DFT results

K<sub>6</sub>SI<sub>2</sub>Cl<sub>2</sub> (C2/m, #12) | HSE | theoretical band-gap energy 2.98 eV
calcium indium antimonide (CaIn<sub>2</sub>Sb<sub>2</sub>) (R-3m, #166) | r²SCAN+rVV10 | theoretical band-gap energy 0.00 eV